Simulation summary

Task: estimate the RPBE//rev-vdW-DF2 result for the dissociation of BH2N(C(CH3)(NCH3))(CH3)* into BHN(C(CH3)(NCH3))(CH3)* and H* on Cu(111).
Answer: E_a,app (from the gas-phase reactant) 1.01 eV

Q: What does RPBE//rev-vdW-DF2 give for the reaction Mo(PhEt)2* → Mo(cyclo[C(CHCH3)CHCHCHCHCH])(PhEt)* + H* on Mo(110) precovered with 4.6 NH per nm² (1.75 nm² cell, PhEt: ethylbenzene) (remark: any barrier to entering the layer is left out)?
A: The E_a,app (from the gas-phase reactant) is 1.63 eV.